amorphous oxide of Ga and Zn in the atomic ratio 5:1, O atom (bonded to 3 Ga; 2.83 Å from the defect) at interstitial H (charge +1; as a hydroxyl; nearest metals Ga at 2.4 Å, Ga at 2.4 Å, Ga at 2.8 Å, Zn at 2.9 Å and Ga at 3.0 Å) by r2SCAN (remark: such values missed their lab check; a learned potential made the glass) → quadrupole coupling C_Q of ¹⁷O 5.81 MHz, field-gradient asymmetry η 0.44
a-In–Ga–Zn–O with cation ratio In:Ga:Zn = 2:3:1, O atom (bonded to 2 Ga and 1 Zn at 1.84 to 1.95 Å), sample 3, generated by quenching, no defect introduced by r2SCAN with semicore states (remark: such values missed their lab check; a learned potential made the glass) → quadrupole coupling C_Q of ¹⁷O 4.89 MHz
amorphous oxide of Ga and Zn in the atomic ratio 1:1, O atom (bonded to 1 Ga and 2 Zn at 1.80 to 1.94 Å) (the higher in coupling of 2 such), sample 7, generated by quenching, no defect introduced by r2SCAN with semicore states (remark: such values missed their lab check; a learned potential made the glass) → quadrupole coupling C_Q of ¹⁷O 4.49 MHz
amorphous In-Ga-Zn oxide (In:Ga:Zn = 1:3:6), O atom (bonded to 1 In, 2 Ga and 1 Zn; 3.62 Å from the defect) at interstitial H (charge +1; as a hydroxyl; nearest metals Zn at 2.4 Å, Zn at 2.4 Å, Zn at 2.5 Å, In at 2.8 Å and Ga at 2.8 Å) by HSE06 on r2SCAN geometries (remark: such values missed their lab check; a learned potential made the glass; includes a lasting rearrangement of the glass) → quadrupole coupling C_Q of ¹⁷O 1.94 MHz
amorphous oxide of Ga and Zn in the atomic ratio 2:1, O atom (bonded to 3 Zn at 1.86 to 1.90 Å), sample 3, generated by quenching, no defect introduced by LAK on r2SCAN geometries (remark: such values missed their lab check; a learned potential made the glass) → quadrupole coupling C_Q of ¹⁷O 5.14 MHz
a-In–Ga–Zn–O with cation ratio In:Ga:Zn = 2:1:3, O atom (bonded to 1 In and 3 Zn at 1.99 to 2.16 Å), sample 6, generated by quenching, no defect introduced by LAK on r2SCAN geometries (remark: such values missed their lab check; a learned potential made the glass) → quadrupole coupling C_Q of ¹⁷O 2.71 MHz
a-In–Ga–Zn–O with cation ratio In:Ga:Zn = 3:2:1, O atom (bonded to 1 In and 2 Zn; 2.92 Å from the defect) at an O vacancy holding one H (charge -1; as H on metal; the missing O was bonded to 1 In, 1 Ga and 2 Zn; nearest metals Ga at 1.8 Å, Zn at 1.8 Å, In at 2.4 Å, Zn at 2.4 Å and Ga at 2.6 Å) by HSE06 on r2SCAN geometries (remark: such values missed their lab check; a learned potential made the glass; it may ionize in a larger cell; metals trap two of the electrons, and in HSE06 such forms are almost never as stable as charge +1) → quadrupole coupling C_Q of ¹⁷O 5.73 MHz
amorphous oxide of In and Zn in the atomic ratio 2:1, O atom (bonded to 1 In and 3 Zn; 3.94 Å from the defect) at interstitial H (charge +1; as a hydroxyl; nearest metals Zn at 2.4 Å, Zn at 2.6 Å, In at 2.7 Å, In at 2.9 Å and In at 2.9 Å) by HSE06 on r2SCAN geometries (remark: such values missed their lab check; a learned potential made the glass) → quadrupole coupling C_Q of ¹⁷O 1.32 MHz
amorphous oxide of In and Zn in the atomic ratio 1:5, O atom (bonded to 4 Zn; 3.03 Å from the defect) at an O vacancy with one H 2.2 Å away (charge -1; as H on metal; the missing O was bonded to 4 Zn; the metals nearest to the vacant site are Zn at 1.6 Å, Zn at 1.6 Å, Zn at 1.9 Å, Zn at 2.3 Å and Zn at 3.4 Å) by r2SCAN (remark: such values missed their lab check; a learned potential made the glass; it may ionize in a larger cell; metals trap two of the electrons, and in HSE06 such forms are almost never as stable as charge +1) → quadrupole coupling C_Q of ¹⁷O -3.29 MHz, field-gradient asymmetry η 0.52
amorphous oxide of In and Ga in the atomic ratio 3:1, O atom (bonded to 4 In; 2.52 Å from the defect) at interstitial H (charge -1; as H on metal; nearest metals In at 1.8 Å, Ga at 2.1 Å, In at 2.7 Å, In at 2.9 Å and In at 3.3 Å) by LAK on r2SCAN geometries (remark: such values missed their lab check; a learned potential made the glass; usually not the lowest form at this charge) → quadrupole coupling C_Q of ¹⁷O -2.09 MHz
a-In–Ga–Zn–O with cation ratio In:Ga:Zn = 5:1:6, O atom (bonded to 1 In and 3 Zn; 2.53 Å from the defect) at an O vacancy (charge +2; the missing O was bonded to 2 In and 2 Zn; nearest metals Zn at 2.1 Å, In at 2.2 Å, In at 2.3 Å, Zn at 2.4 Å and Zn at 3.2 Å) by HSE06 on r2SCAN geometries (remark: such values missed their lab check; a learned potential made the glass) → quadrupole coupling C_Q of ¹⁷O 2.13 MHz
a-In–Ga–Zn–O with cation ratio In:Ga:Zn = 10:1:1, O atom (bonded to 4 In; 3.84 Å from the defect) at an O vacancy holding one H (charge -1; as H on metal; the missing O was bonded to 2 In and 1 Ga; nearest metals In at 1.6 Å, In at 2.1 Å, Ga at 2.4 Å, Zn at 3.6 Å and In at 3.9 Å) by HSE06 on r2SCAN geometries (remark: such values missed their lab check; a learned potential made the glass; it may ionize in a larger cell; metals trap two of the electrons, and in HSE06 such forms are almost never as stable as charge +1) → quadrupole coupling C_Q of ¹⁷O 2.03 MHz